{"formula": "rubidium sodium protactinium selenide Rb2NaPaSe4", "sg": "P2/m", "xc": "r2SCAN+rVV10", "average Bader volume per Rb atom [Å3]": 28.9, "average Bader volume per Na atom [Å3]": 9.7, "average Bader volume per Pa atom [Å3]": 20.5, "average Bader volume per Se atom [Å3]": 39.9}
{"formula": "Mg-In-Ga compound Mg2InGa6", "sg": "Immm", "xc": "DFT-r2SCAN", "average Bader volume per Mg atom [Å3]": 6.6, "average Bader volume per In atom [Å3]": 24.8, "average Bader volume per Ga atom [Å3]": 23.5}
{"formula": "hafnium titanium boride HfTiB3", "sg": "Cmcm", "xc": "DFT-r2SCAN", "average Bader volume per Hf atom [Å3]": 13.8, "average Bader volume per Ti atom [Å3]": 8.7, "average Bader volume per B atom [Å3]": 9.6}
{"formula": "Y2MnB6", "sg": "Pbam", "xc": "DFT-r2SCAN", "average Bader volume per Y atom [Å3]": 12.5, "average Bader volume per Mn atom [Å3]": 10.7, "average Bader volume per B atom [Å3]": 9.8}
{"formula": "cesium radium iodide Cs6RaI8", "sg": "R-3", "xc": "r2SCAN+rVV10", "average Bader volume per Cs atom [Å3]": 40.5, "average Bader volume per Ra atom [Å3]": 33.5, "average Bader volume per I atom [Å3]": 59.1}
{"formula": "Y-Sc-Pt-Cu compound YScPtCu", "sg": "Amm2", "xc": "DFT-r2SCAN", "average Bader volume per Y atom [Å3]": 15.8, "average Bader volume per Sc atom [Å3]": 12.1, "average Bader volume per Pt atom [Å3]": 29.8, "average Bader volume per Cu atom [Å3]": 22.5}
{"formula": "MgGe(SO4)3", "sg": "R3c", "xc": "DFT-r2SCAN", "average Bader volume per Mg atom [Å3]": 4.7, "average Bader volume per Ge atom [Å3]": 5.9, "average Bader volume per S atom [Å3]": 3.4, "average Bader volume per O atom [Å3]": 15.3}
{"formula": "gold indium germanide Au2InGe", "sg": "R-3m", "xc": "DFT-r2SCAN", "average Bader volume per Au atom [Å3]": 24.4, "average Bader volume per In atom [Å3]": 18.9, "average Bader volume per Ge atom [Å3]": 16.2}
{"formula": "barium platinum plutonium sulfide BaPtPuS3", "sg": "Cmcm", "xc": "DFT-r2SCAN", "average Bader volume per Ba atom [Å3]": 25.6, "average Bader volume per Pt atom [Å3]": 21.2, "average Bader volume per Pu atom [Å3]": 18.6, "average Bader volume per S atom [Å3]": 25.0}
{"formula": "actinium nickel osmium oxide AcNiOsO6", "sg": "P312", "xc": "r2SCAN+U", "average Bader volume per Ni atom [Å3]": 8.5, "average Bader volume per Ac atom [Å3]": 22.6, "average Bader volume per Os atom [Å3]": 9.5, "average Bader volume per O atom [Å3]": 13.9}
{"formula": "thorium silver carbide Th3AgC", "sg": "Cmcm", "xc": "DFT-r2SCAN", "average Bader volume per Th atom [Å3]": 26.9, "average Bader volume per Ag atom [Å3]": 28.9, "average Bader volume per C atom [Å3]": 15.6}
{"formula": "strontium platinum phosphide SrPt5P2", "sg": "Immm", "xc": "DFT-r2SCAN", "average Bader volume per Sr atom [Å3]": 16.5, "average Bader volume per Pt atom [Å3]": 18.8, "average Bader volume per P atom [Å3]": 13.0}
{"formula": "silver antimonide AgSb5", "sg": "Cmmm", "xc": "r2SCAN+rVV10", "average Bader volume per Ag atom [Å3]": 22.8, "average Bader volume per Sb atom [Å3]": 28.2}
{"formula": "Sn(OH)Cl", "sg": "C2/m", "xc": "r2SCAN+rVV10", "average Bader volume per Sn atom [Å3]": 22.3, "average Bader volume per O atom [Å3]": 13.9, "average Bader volume per H atom [Å3]": 2.4, "average Bader volume per Cl atom [Å3]": 29.8}
{"formula": "Cd2P2O7", "sg": "P-1", "xc": "DFT-r2SCAN", "average Bader volume per Cd atom [Å3]": 14.6, "average Bader volume per P atom [Å3]": 2.8, "average Bader volume per O atom [Å3]": 14.2}
{"formula": "NaLuPo2", "sg": "R-3m", "xc": "r2SCAN+rVV10", "average Bader volume per Na atom [Å3]": 10.3, "average Bader volume per Lu atom [Å3]": 16.8, "average Bader volume per Po atom [Å3]": 51.1}
{"formula": "sodium bismuth mercury fluoride NaBiHgF6", "sg": "P3", "xc": "DFT-r2SCAN", "average Bader volume per Na atom [Å3]": 8.5, "average Bader volume per Bi atom [Å3]": 15.2, "average Bader volume per Hg atom [Å3]": 16.1, "average Bader volume per F atom [Å3]": 12.9}
{"formula": "BaMnPF", "sg": "P4/nmm", "xc": "DFT-r2SCAN", "average Bader volume per Ba atom [Å3]": 24.7, "average Bader volume per Mn atom [Å3]": 13.5, "average Bader volume per P atom [Å3]": 29.7, "average Bader volume per F atom [Å3]": 14.8}
{"formula": "rubidium indium molybdenum oxide RbInMo2O8", "sg": "Pnma", "xc": "DFT-r2SCAN", "average Bader volume per Rb atom [Å3]": 26.3, "average Bader volume per In atom [Å3]": 11.5, "average Bader volume per Mo atom [Å3]": 11.0, "average Bader volume per O atom [Å3]": 17.2}
{"formula": "radium indium ruthenium oxide Ra2InRuO6", "sg": "Fm-3m", "xc": "DFT-r2SCAN", "average Bader volume per Ra atom [Å3]": 23.8, "average Bader volume per In atom [Å3]": 11.2, "average Bader volume per Ru atom [Å3]": 9.8, "average Bader volume per O atom [Å3]": 12.5}
{"formula": "strontium lanthanum yttrium sulfide SrLaY2S4", "sg": "P2/m", "xc": "DFT-r2SCAN", "average Bader volume per Sr atom [Å3]": 18.1, "average Bader volume per La atom [Å3]": 23.1, "average Bader volume per Y atom [Å3]": 15.5, "average Bader volume per S atom [Å3]": 28.9}
{"formula": "Sc-Ag-In compound ScAg2In", "sg": "P63/mmc", "xc": "DFT-r2SCAN", "average Bader volume per Sc atom [Å3]": 12.7, "average Bader volume per Ag atom [Å3]": 22.7, "average Bader volume per In atom [Å3]": 22.8}
{"formula": "Ag2AlGeTe4", "sg": "Pmn21", "xc": "r2SCAN+rVV10", "average Bader volume per Ag atom [Å3]": 25.1, "average Bader volume per Al atom [Å3]": 8.7, "average Bader volume per Ge atom [Å3]": 23.4, "average Bader volume per Te atom [Å3]": 41.5}
{"formula": "tantalum aluminum boride TaAlB4", "sg": "Immm", "xc": "DFT-r2SCAN", "average Bader volume per Ta atom [Å3]": 12.0, "average Bader volume per Al atom [Å3]": 4.3, "average Bader volume per B atom [Å3]": 9.2}